DFT results

formula & space group & case & functional & remark & weak-field ordinary Hall coefficient at 295 K with the magnetic field along the a axis [×10⁻¹⁰ m³/C] & ordinary Hall effect (OHE) coefficient in a weak b-axis magnetic field at 295 K (negative for electrons) [×10⁻¹⁰ m³/C] & low-field ordinary Hall coefficient RH at 295 K for B ∥ c [×10⁻¹⁰ m³/C] & orientation-averaged normal Hall coefficient at 295 K (low field, negative for n-type conduction) [×10⁻¹⁰ m³/C] \\
\hline
K3Au5Tl & Imma & r2SCAN structure, axes a < c < b & PBEsol + Boltzmann transport with a constant mean free path & the same calculation in r2SCAN missed its lab check & -24.3 & -13.8 & -6.36 & -14.8 \\